{"formula": "HfNb2C2", "sg": "C2/c", "xc": "r²SCAN", "K_0 [GPa]": 217}
{"formula": "ordered Hf0.5Zr0.5O2", "sg": "No. 109", "case": "spin-restricted", "xc": "r²SCAN", "K_0 [GPa]": 220}
{"formula": "K2SnAs2S6", "sg": "P-3", "xc": "r2SCAN+rVV10", "K_0 [GPa]": 35}
{"formula": "Ni4HfP2", "sg": "No. 136", "xc": "r²SCAN", "K_0 [GPa]": 216}